{"compound": "Mn2CuSe4", "space_group": "Fd-3m", "method": "PBEsol+DMFT", "largest screened d-shell local moment in the paramagnetic phase [Bohr magnetons]": 3.627, "largest instantaneous d-electron local moment [Bohr magnetons]": 3.797}
{"compound": "Ni2Ti3 (110) surface", "space_group": "P4/mmm", "system": "4.2 Å film", "method": "HSE06", "E_vac − E_F [eV]": 4.02}
{"compound": "CuZrHf4", "space_group": "P4/mmm", "method": "PBEsol", "mean density of states in a window of roughly ±0.4 eV centred on E_F [states/eV per atom]": 1.033}
{"compound": "Rh3Cu3S8", "space_group": "R-3m", "method": "HSE06", "enthalpy of formation [eV/atom]": -0.44}